{"formula": "otherwise H-saturated Si(001)-2×1 with in-plane strain ε∥ = −1.5%", "case": "reaction Cl* + H* → HCl(g) (recombinative desorption) with one atom from each of two neighbouring top atoms that aren't dimerised (SiH-Cl and SiH-H), 2.29 nm² simulation cell", "xc": "transition-state theory on ωB97M-V//r²SCAN+rVV10", "remark": "r2SCAN+rVV10 missed its lab check on barriers; a lower path may exist", "log10 of the rate coefficient for crossing the barrier, in s⁻¹, at 400 °C": -4.1, "log10 of the rate coefficient for crossing the barrier, in s⁻¹, at 600 °C": -0.1, "log10 of the rate coefficient for crossing the barrier, in s⁻¹, at 800 °C": 2.3, "log10 of the rate coefficient for crossing the barrier, in s⁻¹, at 1000 °C": 4.0}
{"formula": "SiO₂(101) (α-cristobalite) with a surface hydroxyl density of 4.9 nm⁻² in the form of single silanols", "case": "etch step (*O)2SiF2 + HF(g) + H2O(g) → (*O)SiF3 + *OH + H2O(g) (HF breaking the Si-O back bond, with H2O as the proton's relay; once the site has reacted with 1 HF), in-plane supercell area: 1.63 nm2", "xc": "transition-state theory on r²SCAN+rVV10", "remark": "this method missed its lab check on barriers; the products lie above the transition state; the saddle may be that of another motion", "log10 of the rate constant (s⁻¹) from the adsorbed state at 25 °C": -1.3, "log10 of the rate constant (s⁻¹) from the adsorbed state at 250 °C": 4.7, "log10 of the rate constant (s⁻¹) from the adsorbed state at 600 °C": 8.0}
{"formula": "H-passivated Si₀.₅Ge₀.₅(001)-2×1, except at the reaction site", "case": "reaction Cl* + H* → HCl(g) (recombinative desorption) at neighbouring atoms of two dimers in one row (Si-Cl and Si-H), 2.46 nm² simulation cell", "xc": "transition-state theory on rev-vdW-DF2//r²SCAN+rVV10", "remark": "r2SCAN+rVV10 missed its lab check on barriers; one random arrangement of the alloy; the products lie above the transition state", "log10 of the rate coefficient for crossing the barrier, in s⁻¹, at 400 °C": -6.2, "log10 of the rate coefficient for crossing the barrier, in s⁻¹, at 600 °C": -1.5, "log10 of the rate coefficient for crossing the barrier, in s⁻¹, at 800 °C": 1.4, "log10 of the rate coefficient for crossing the barrier, in s⁻¹, at 1000 °C": 3.4}
{"formula": "β-Si₃N₄(0001) bearing 6.0 NH₂ groups and 6.0 NH groups per nm²", "case": "reaction N-H* + Si(nPr)Cl3 → N-Si(nPr)Cl2* + HCl (first ligand exchange), 1.50 nm² simulation cell", "xc": "transition-state theory on r²SCAN+rVV10", "remark": "this method missed its lab check on barriers", "log10 of the rate constant in s⁻¹ from the adsorbed state at 300 °C": 7.1, "log10 of the rate constant in s⁻¹ from the adsorbed state at 400 °C": 7.8}